Formula & Space group & System & Method & Remark & Energy of substitution [eV] \\
\hline
D022 TaPd$_{3}$ & - & substitutional calcium on the palladium site (site 2 of 2), 1 out of 27 & vdW-DF3-opt1 & doubtful: it includes the strain energy of another functional's geometry & 2.2 \\
trigonal Hf$_{2}$Sn$_{2}$S$_{7}$Se & P3m1 & substitutional indium on the tin site (next to 6 S), 1 out of 6 & r2SCAN+D3(BJ) & - & 0.8 \\
tetragonal Ga$_{3}$Bi intermetallic & P4mm & substitutional indium on the bismuth site, 1 out of 8 & optB88-vdW & doubtful: it includes the strain energy of another functional's geometry & 0.1 \\
Mo6CdS8 & R-3 & Se substituting for S (next to 1 Cd and 3 Mo), 1 in 16 & r²SCAN & - & 0.6 \\
SrLaIr & P3m1 & Gd substituting for La, 1 in 9 & r²SCAN & - & 0.3 \\
tetragonal potassium barium niobium oxide (KBa$_{3}$Nb$_{4}$O$_{12}$) & P4/mmm & substitutional nitrogen on the oxygen site (site 3 of 3), 1 out of 24 & SCAN+rVV10 & doubtful: it includes the strain energy of another functional's geometry & 2.9 \\
cubic Cu$_{2}$In intermetallic & Fd$\bar{3}$m & substitutional gallium on the indium site, 1 out of 8 & PBEsol & - & 0.1 \\
rhombohedral SrCaLa$_{2}$In$_{4}$ intermetallic & R$\bar{3}$m & substitutional silver on the indium site (14-fold site), 1 out of 16 & r2SCAN+SOC & doubtful: it includes the strain energy of another functional's geometry & 0.6 \\
sulphotsumoite (Bi$_{3}$Te$_{2}$S) & - & substitutional platinum on the bismuth site (next to 3 S), 1 out of 18 & rVV10 & - & 1.4 \\
hexagonal LaPtCu$_{4}$ intermetallic & P$\bar{6}$m2 & substitutional silver on the platinum site, 1 out of 6 & MS-B86bl & doubtful: it includes the strain energy of another functional's geometry & 1.5 \\
cubic zirconium ruthenium carbide (ZrRu$_{3}$C) & Pm$\bar{3}$m & substitutional yttrium on the zirconium site, 1 out of 8 & LDA & doubtful: it includes the strain energy of another functional's geometry & 0.4 \\
Fe5B2Si & I4/mcm & Mg substituting for Si, 1 in 4 & MACE-MPA-0 (machine-learned potential) & - & 2.7 \\